r²SCAN+rVV10 predicts that a surface O atom (bonded to 2 H and Hf; donating an H bond to O; 0.2 Å below the adsorbate-free surface's top heavy atom) beside intact adsorbed HfCl4 on hydroxylated m-HfO2(-111) surface with terminal OH, bridging OH and H2O coverages of 2.3, 2.3 and 2.3 nm⁻² (at a coverage of 0.76/nm²) (remark: a bond of the surface opens) has a smallest bond length d(O–H) of 0.96 Å, a length of the longest oxygen–hydrogen bond of 0.99 Å, a d_O-Hf of 2.25 Å and a H···O distance as donor D in D–H···O of 1.74 Å.